* Zr₂InZn in P4/mmm, #123: DFT (r2SCAN) resistivity from phonons at 300 K (in the basal plane) 44.14 μΩ cm, resistivity from phonons at 300 K (along c) 134.3 μΩ cm, electron-phonon coupling constant λ 1.269, electrons' mean free path at 300 K 3.457 nm
* CuAgSn in R3̄m, #166: DFT (r2SCAN) resistivity from phonons at 300 K (in the basal plane) 8.156 μΩ cm, resistivity from phonons at 300 K (along c) 23.34 μΩ cm, electron-phonon coupling constant λ 0.373, electrons' mean free path at 300 K 13.09 nm